Relaxed structures from a DFT study of these cases:
- the reaction La(HCOO)* + Cl* + HCOOH(g) → La(HCOO)2* + HCl(g) at a top La atom (originally bonded to 8 Cl) on LaCl3(10-10)
- the reaction La(HCOO)2* + Cl* → La vacancy + LaCl(HCOO)2(g) at a top La atom (originally bonded to 8 Cl) on LaCl3(10-10)
- the reaction La* + 3 Cl* → La vacancy + LaCl3(g) at a top La atom (originally bonded to 8 Cl) on LaCl3(10-10)
- the reaction La* + 3 Cl* + 2 HCOOH(g) → La vacancy + LaCl(HCOO)2(g) + 2 HCl(g) at a top La atom (originally bonded to 8 Cl) on LaCl3(10-10)
- the etch reaction LaCl3(s) + 2 HCOOH(g) → LaCl(HCOO)2(g) + 2 HCl(g) of bulk LaCl3 (P63/m)
- a top La atom (originally bonded to 8 Cl) carrying 1 HCOO (the surface has 1 Cl fewer) on LaCl3(10-10)
- a top La atom (originally bonded to 8 Cl) carrying 2 HCOO (the surface has 2 Cl fewer) on LaCl3(10-10)

They can include metastable forms and reference structures, such as a clean host or a free molecule. Learned potentials proposed many of the starting structures, and made any amorphous part.

A slab (2 C, 70 Cl, 2 H, 24 La and 4 O atoms), relaxed in r2SCAN+rVV10 with the first 24 atoms held:
102
Lattice="14.9225 0 0 7.4612 13.1115 0 0 0 32.5" pbc="T T F"
Cl 4.605 1.092 6.001
Cl 12.065 1.092 6
Cl 4.604 5.463 6
Cl 12.065 5.463 6
Cl 12.065 9.834 6
Cl 19.526 9.833 6.001
Cl 1.692 1.092 7.381
Cl 9.152 1.092 7.381
Cl 9.153 5.463 7.381
Cl 16.614 5.463 7.381
Cl 9.153 9.833 7.381
Cl 16.614 9.833 7.381
La 3.735 3.277 7.649
La 11.196 3.277 7.649
La 11.196 7.648 7.649
La 18.657 7.647 7.649
La 11.196 12.018 7.649
La 18.657 12.018 7.649
Cl 6.613 3.278 7.957
Cl 14.074 3.277 7.956
Cl 6.613 7.648 7.957
Cl 14.074 7.648 7.956
Cl 14.074 12.018 7.957
Cl 21.535 12.018 7.956
Cl 4.501 1.092 9.486
Cl 11.956 1.093 9.483
Cl 4.498 5.46 9.486
Cl 11.957 5.466 9.482
Cl 11.961 9.834 9.484
Cl 19.418 9.831 9.481
La 7.433 1.089 9.772
La 14.886 1.092 9.766
La 7.427 5.464 9.769
La 14.887 5.465 9.766
La 7.426 9.832 9.768
La 14.892 9.833 9.774
Cl 1.933 3.276 9.968
Cl 9.397 3.277 9.975
Cl 9.395 7.65 9.97
Cl 16.858 7.649 9.972
Cl 9.393 12.018 9.969
Cl 16.861 12.017 9.971
Cl 6.298 3.268 11.387
Cl 13.735 3.289 11.373
Cl 6.281 7.645 11.383
Cl 13.749 7.654 11.386
Cl 13.756 12.019 11.387
Cl 21.192 12.013 11.374
Cl 1.148 1.088 12.461
Cl 8.651 1.073 12.492
Cl 8.622 5.479 12.471
Cl 16.081 5.457 12.463
Cl 8.611 9.843 12.47
Cl 16.102 9.836 12.49
Cl 12.965 1.104 13.82
Cl 5.53 1.088 13.883
Cl 5.535 5.441 13.883
Cl 12.985 5.481 13.9
Cl 12.982 9.844 13.878
Cl 20.423 9.811 13.87
La 7.503 3.276 14.087
La 14.929 3.284 14.07
La 7.487 7.649 14.088
La 14.938 7.643 14.096
La 7.437 12.02 14.085
La 14.944 12.01 14.102
Cl 2.943 3.253 14.34
Cl 10.412 3.363 14.319
Cl 10.39 12.036 14.345
Cl 17.87 7.581 14.352
Cl 10.394 7.678 14.367
Cl 17.832 11.992 14.529
Cl 0.799 1.087 15.884
Cl 8.3 1.11 15.931
Cl 8.309 5.44 15.949
Cl 15.748 5.438 15.892
Cl 15.76 9.8 15.931
Cl 8.25 9.875 15.886
La 11.19 1.211 16.128
La 3.694 1.082 16.179
La 3.709 5.402 16.187
La 18.658 9.695 16.219
La 11.15 9.87 16.183
La 11.179 5.532 16.275
Cl 5.75 3.254 16.48
Cl 13.22 3.294 16.503
Cl 5.778 7.587 16.484
Cl 13.204 7.685 16.489
Cl 13.217 12.029 16.486
Cl 20.57 12.028 16.49
O 10.388 3.148 17.426
Cl 2.82 3.232 17.847
Cl 10.235 7.827 17.832
Cl 10.284 12.052 17.848
Cl 17.769 7.488 17.869
O 18.023 11.014 18.05
O 10.651 0.128 18.177
C 10.645 3.69 18.552
O 11.088 4.851 18.637
C 18 12.097 18.683
H 10.465 3.105 19.466
H 17.868 12.038 19.773

A slab (2 C, 70 Cl, 2 H, 24 La and 4 O atoms), relaxed in r2SCAN+rVV10 with the first 24 atoms held:
102
Lattice="14.9225 0 0 7.4612 13.1115 0 0 0 32.5" pbc="T T F"
Cl 4.605 1.092 6.001
Cl 12.065 1.092 6
Cl 4.604 5.463 6
Cl 12.065 5.463 6
Cl 12.065 9.834 6
Cl 19.526 9.833 6.001
Cl 1.692 1.092 7.381
Cl 9.152 1.092 7.381
Cl 9.153 5.463 7.381
Cl 16.614 5.463 7.381
Cl 9.153 9.833 7.381
Cl 16.614 9.833 7.381
La 3.735 3.277 7.649
La 11.196 3.277 7.649
La 11.196 7.648 7.649
La 18.657 7.647 7.649
La 11.196 12.018 7.649
La 18.657 12.018 7.649
Cl 6.613 3.278 7.957
Cl 14.074 3.277 7.956
Cl 6.613 7.648 7.957
Cl 14.074 7.648 7.956
Cl 14.074 12.018 7.957
Cl 21.535 12.018 7.956
Cl 4.501 1.093 9.486
Cl 11.956 1.091 9.483
Cl 4.5 5.461 9.485
Cl 11.957 5.465 9.481
Cl 11.959 9.836 9.486
Cl 19.418 9.829 9.482
La 7.433 1.095 9.772
La 14.886 1.092 9.767
La 7.431 5.462 9.774
La 14.887 5.464 9.768
La 7.426 9.831 9.766
La 14.888 9.833 9.769
Cl 1.932 3.277 9.969
Cl 9.399 3.279 9.971
Cl 9.397 7.646 9.972
Cl 16.856 7.646 9.97
Cl 9.394 12.02 9.969
Cl 16.859 12.019 9.975
Cl 6.295 3.277 11.388
Cl 13.73 3.283 11.374
Cl 6.288 7.642 11.386
Cl 13.743 7.651 11.383
Cl 13.759 12.028 11.387
Cl 21.196 12.007 11.373
Cl 1.148 1.096 12.462
Cl 8.651 1.112 12.493
Cl 8.641 5.459 12.49
Cl 16.072 5.453 12.47
Cl 8.62 9.839 12.463
Cl 16.083 9.818 12.471
Cl 12.965 1.08 13.821
Cl 5.529 1.097 13.883
Cl 5.522 5.451 13.879
Cl 12.961 5.487 13.868
Cl 20.445 9.814 13.9
Cl 12.996 9.855 13.883
La 7.483 3.285 14.103
La 14.898 3.276 14.085
La 14.949 7.647 14.087
La 7.477 7.652 14.096
La 7.467 12.012 14.07
La 14.965 12.02 14.086
Cl 2.929 3.26 14.345
Cl 17.875 11.933 14.319
Cl 10.403 12.044 14.341
Cl 17.857 7.617 14.365
Cl 10.409 7.716 14.351
Cl 10.371 3.304 14.531
Cl 0.798 1.098 15.885
Cl 8.3 1.074 15.93
Cl 15.711 5.422 15.885
Cl 8.3 5.495 15.932
Cl 8.286 9.858 15.891
Cl 15.771 9.855 15.947
La 11.19 0.973 16.13
La 3.694 1.102 16.179
La 3.689 5.426 16.183
La 11.198 5.602 16.218
La 11.17 9.896 16.187
La 18.641 9.762 16.274
Cl 5.756 3.266 16.487
Cl 13.111 3.269 16.488
Cl 5.743 7.611 16.489
Cl 13.24 7.71 16.485
Cl 13.212 12.042 16.48
Cl 20.681 12.001 16.503
O 17.849 12.151 17.43
Cl 2.822 3.244 17.848
Cl 17.697 7.469 17.831
Cl 10.282 12.064 17.847
Cl 10.308 7.809 17.867
O 10.571 4.289 18.057
O 10.654 2.063 18.174
O 18.55 10.444 18.635
C 18.104 11.604 18.553
C 10.556 3.204 18.687
H 17.916 12.183 19.469
H 10.445 3.26 19.779

A slab (2 C, 70 Cl, 2 H, 24 La and 4 O atoms), relaxed in r2SCAN+rVV10 with the first 24 atoms held:
102
Lattice="14.9225 0 0 7.4612 13.1115 0 0 0 32.5" pbc="T T F"
Cl 4.605 1.092 6.001
Cl 12.065 1.092 6
Cl 4.604 5.463 6
Cl 12.065 5.463 6
Cl 12.065 9.834 6
Cl 19.526 9.833 6.001
Cl 1.692 1.092 7.381
Cl 9.152 1.092 7.381
Cl 9.153 5.463 7.381
Cl 16.614 5.463 7.381
Cl 9.153 9.833 7.381
Cl 16.614 9.833 7.381
La 3.735 3.277 7.649
La 11.196 3.277 7.649
La 11.196 7.648 7.649
La 18.657 7.647 7.649
La 11.196 12.018 7.649
La 18.657 12.018 7.649
Cl 6.613 3.278 7.957
Cl 14.074 3.277 7.956
Cl 6.613 7.648 7.957
Cl 14.074 7.648 7.956
Cl 14.074 12.018 7.957
Cl 21.535 12.018 7.956
Cl 4.501 1.094 9.485
Cl 11.955 1.093 9.478
Cl 4.502 5.456 9.485
Cl 11.955 5.466 9.481
Cl 11.957 9.84 9.485
Cl 19.418 9.825 9.486
La 7.436 1.097 9.778
La 14.884 1.097 9.772
La 7.436 5.452 9.775
La 14.883 5.46 9.766
La 7.424 9.832 9.763
La 14.89 9.838 9.764
Cl 1.929 3.276 9.972
Cl 9.406 3.276 9.971
Cl 9.396 7.647 9.975
Cl 16.854 7.643 9.97
Cl 9.387 12.023 9.973
Cl 16.863 12.022 9.972
Cl 6.314 3.271 11.4
Cl 13.717 3.281 11.379
Cl 6.296 7.619 11.379
Cl 13.735 7.659 11.368
Cl 13.766 12.037 11.386
Cl 21.172 12.021 11.369
Cl 1.109 1.103 12.478
Cl 8.669 1.106 12.501
Cl 8.661 5.439 12.5
Cl 16.053 5.444 12.465
Cl 16.095 9.83 12.458
Cl 8.6 9.851 12.461
Cl 20.424 9.782 13.806
Cl 5.534 1.098 13.894
Cl 12.943 1.108 13.892
Cl 5.537 5.427 13.891
Cl 12.944 5.501 13.854
Cl 12.982 9.875 13.858
La 7.521 3.26 14.139
La 14.867 3.294 14.107
La 7.494 7.633 14.072
La 14.925 7.655 14.056
La 7.396 12.011 14.071
La 14.972 12.025 14.095
Cl 17.867 7.575 14.3
Cl 10.398 7.739 14.342
Cl 10.367 12.059 14.341
Cl 2.913 3.264 14.356
Cl 17.906 11.968 14.367
Cl 10.376 3.284 14.621
Cl 0.783 1.086 15.888
Cl 8.3 5.508 15.942
Cl 15.727 5.469 15.886
Cl 15.775 9.811 15.87
Cl 8.237 9.885 15.891
Cl 8.312 1.018 15.955
La 18.659 9.73 16.094
O 20.695 11.916 16.112
La 3.692 1.103 16.178
La 3.695 5.427 16.177
La 11.2 5.623 16.232
La 11.157 9.914 16.168
La 11.276 0.945 16.306
Cl 5.755 3.264 16.5
Cl 13.127 3.361 16.52
Cl 5.761 7.625 16.454
Cl 13.227 7.736 16.466
Cl 13.194 12.03 16.482
C 21.115 12.395 17.242
H 7.032 11.879 17.733
O 13.148 0.278 17.771
Cl 2.813 3.266 17.838
Cl 17.757 7.592 17.801
Cl 10.247 12.077 17.846
Cl 10.285 7.866 17.856
Cl 17.981 11.702 17.88
O 10.487 2.231 18.101
O 10.59 4.454 18.16
C 10.436 3.33 18.699
H 10.238 3.312 19.78

A molecule (2 C, 1 Cl, 2 H, 1 La and 4 O atoms), relaxed in r2SCAN+rVV10:
10
pbc="F F F"
La 0.791 0.138 0.141
Cl 3.315 0.578 0.584
O -0.022 -2.077 0.729
C -0.05 -2.432 -0.486
O 0.275 -1.651 -1.426
H -0.369 -3.456 -0.731
O -0.464 1.991 -0.815
C -1.004 2.248 0.299
O -0.767 1.568 1.339
H -1.705 3.094 0.367
